Computed values

| Compound | Symmetry | Functional | Result | expt. |
|---|---|---|---|---|
| tetragonal Gd2MoO6 | I4_1/acd | r²SCAN | √⟨u²⟩ per Cartesian component for Gd at 298 K 0.069 angstrom; √⟨u²⟩ per Cartesian component for Mo at 298 K 0.086 angstrom; √⟨u²⟩ per Cartesian component for O at 298 K 0.096 angstrom | - |
| tetragonal WOF4 | I4 | r2SCAN+rVV10 | constant-volume specific heat capacity at 298 K 0.416 J g⁻¹ K⁻¹ | - |
| hexagonal Sc3Sb2Te | P6_3/mmc | r²SCAN | TCR at 300 K 0.37 % per K; electrical resistivity at 77 K 3.9 uOhm cm; ρ_wire (8 nm, 300 K, best of three axes) 39 uOhm cm; current-weighted electron mean free path at 300 K 11 nm; Drude lifetime τD at T = 300 K 23 fs; electronic thermal conductivity LσT at 300 K (Wiedemann–Franz) 26 W/mK | - |
| MnF2 | Pbcn | r2SCAN+U | largest phonon frequency in the Brillouin zone 499 cm-1; ωLO,max at Γ 499 cm-1; average phonon frequency 243 cm-1; Debye temperature from the first moment of the phonon density of states 466 K; width of the widest forbidden frequency range between phonon bands 0 cm-1; energy of zero-point lattice vibrations 45.2 meV/atom | MnF2 (rutile, P42/mnm): Debye temperature = 367 K (from elastic constants) |